Within HSE06 hybrid DFT, hafnium-site niobium complexed with hafnium-site calcium in baddeleyite-type hafnia is found to have a metastable transition level ε(0/−) measured from the VBM of 0.69 eV and a metastable transition level ε(0/−) measured down from the CBM of 5.00 eV.